Simulation summary

H atom transfer from adsorbed CH2C(CH2)C(CH2)CH2 to the Al-terminated RuAl(100) surface, leaving CH2C(CH)C(CH2)CH2* was studied in r²SCAN+rVV10//rev-vdW-DF2 (remark: not checked against measurements), where its reaction energy E_rxn, non-interacting separate adsorbates equals 1.56 eV.